With r2SCAN meta-GGA, we obtain for Zn substituting for Fe in MnFe2Ga3 (space group Cmmm) (1 in 12) a lattice constant a of 3.754 Å, a lattice constant b of 11.32 Å, a lattice constant c of 3.762 Å, a mean distance from the doped site to its 12 nearest neighbours of 2.680 Å and a change in volume per atom of 0.694 %.
With r2SCAN meta-GGA, we obtain for a substitutional Na impurity at the Sc site in rock-salt ScN (space group Fm-3m, #225) (1 in 16) a lattice constant a of 4.509 Å, a mean distance from the doped site to its 6 nearest neighbours of 2.365 Å and a change in volume per atom of 0.701 %.